DFT results

bare TiN(100), reaction Ru(tmm)(CO)3 → Ru(tmm)(CO)2* + CO* (Ru(tmm)(CO)3 = tricarbonyl(trimethylenemethane)ruthenium) at a full inhibitor layer of CF3COOH (bound by CF3COOH → C2O2F3* + ½ H2; 5.6 per nm²), less one molecule per cell,, 1.78 nm² cell, gas at 10 Pa
functional: transition-state theory on rev-vdW-DF2//r2SCAN+rVV10
remark: not checked against measurements; from a constrained structure, not a true saddle; with estimated vibrations
decadic logarithm of the reverse reaction rate constant, k in s⁻¹, at 250 °C: 10.9

bare W(110), reaction HfCp(NMe2)3 → C11H22HfN3* + H* (by C-H scission; HfCp(NMe2)3 = (cyclopentadienyl)tris(dimethylamido)hafnium) at a full inhibitor layer of trimethoxy(phenyl)silane (bound by SiPh(OMe)3 → SiC9H13O3* + ½ H2; 1.3 per nm²), 1.48 nm² cell, gas at 10 Pa
functional: transition-state theory on optB88-vdW//r2SCAN+rVV10
remark: not checked against measurements; other bonds change too; with estimated vibrations
decadic logarithm of the reverse reaction rate constant, k in s⁻¹, at 250 °C: 1.2

a-HfO2 with a surface OH coverage of 6.7 per nm², reaction O-H* + HfCp(OMe)3 → O-Hf(C5H5)(OMe)2* + MeOH (HfCp(OMe)3 = (cyclopentadienyl)trimethoxohafnium), 1.19 nm² cell, gas at 10 Pa
functional: transition-state theory on ωB97M-V//r2SCAN+rVV10
remark: r2SCAN+rVV10 missed its lab check on sticking probabilities; includes a surface proton's move; one patch of a glass that a learned potential made
decadic logarithm of the reverse reaction rate constant, k in s⁻¹, at 250 °C: 12.9

a-Al2O3 with a surface OH coverage of 7.2 per nm², reaction [C5H7O2]* + Mo(PhEt)2 → [C5H7O2]Mo(PhEt)* + PhEt (Mo(PhEt)2 = bis(ethylbenzene)molybdenum) at a full inhibitor layer of acetylacetone (enol) (bound by Hacac + OH* → C5H7O2* + H2O; 3.6 per nm²), less one molecule per cell,, 1.11 nm² cell, gas at 10 Pa
functional: transition-state theory on r2SCAN+rVV10
remark: not checked against measurements; a lower path may exist; from a constrained structure, not a true saddle; one patch of a glass that a learned potential made; the slab has a lower form; with estimated vibrations
decadic logarithm of the reverse reaction rate constant, k in s⁻¹, at 250 °C: -4.1
log10 of the reaction probability per impingement at T = 250 °C: -28.5

a-SiO2 with a surface OH coverage of 4.1 per nm², reaction OH* + pyrrole → NC4H4* + H2O, 1.45 nm² cell, gas at 10 Pa
functional: transition-state theory on HSE06-D3(BJ)//r2SCAN+rVV10
remark: r2SCAN+rVV10 missed its lab check on sticking probabilities; an approximate top, which may be no true saddle; one patch of a glass that a learned potential made; the slab has a lower form
decadic logarithm of the reverse reaction rate constant, k in s⁻¹, at 250 °C: 9.7
log10 of the reaction probability per impingement at T = 250 °C: -12.5

Cu2O(100) surface bearing 5.6 bridging OH groups per nm², representing the native oxide of copper, reaction O-H* + Ru(PhEt)(Et-chd) → O-Ru(PhEt)(Et-chd·H)* (Ru(PhEt)(Et-chd) = (1-ethyl-1,4-cyclohexadiene)(ethylbenzene)ruthenium), 1.43 nm² cell, gas at 10 Pa
functional: transition-state theory on r2SCAN+rVV10
remark: this method missed its lab check on sticking probabilities; a lower path may exist
decadic logarithm of the reverse reaction rate constant, k in s⁻¹, at 250 °C: 4.2

amorphous Si3N4 with 4.3 NH2 and 4.3 NH per nm², reaction N-H* + MoO2Cl2 → N-MoO2Cl* + HCl at a full inhibitor layer of benzenethiol (bound by PhSH + NH2* → C6H5S* + NH3; 3.4 per nm²), less one molecule per cell,, 1.16 nm² cell, gas at 10 Pa
functional: transition-state theory on optB88-vdW//r2SCAN+rVV10
remark: not checked against measurements; its edge-sharing tetrahedra may be unusually reactive; one patch of a glass that a learned potential made; other bonds change too; the slab has a lower form; with estimated vibrations
decadic logarithm of the reverse reaction rate constant, k in s⁻¹, at 400 °C: 6.1
Arrhenius activation energy for desorption of the gaseous product at 400 °C: 0.72 eV
400 °C desorption rate constant of the gaseous product, as log10(k/s⁻¹): 9.7

bare Ru(0001), reaction HfCp(NMe2)3 → C11H22HfN3* + H* (by C-H scission; HfCp(NMe2)3 = (cyclopentadienyl)tris(dimethylamido)hafnium) at a full inhibitor layer of benzaldehyde (bound by benzaldehyde → C7H5O* + ½ H2; 2.5 per nm²), 1.57 nm² cell, gas at 10 Pa
functional: transition-state theory on optB88-vdW//r2SCAN+rVV10
remark: not checked against measurements; a product has no bond to the surface, and might desorb; with estimated vibrations
decadic logarithm of the reverse reaction rate constant, k in s⁻¹, at 250 °C: 9.0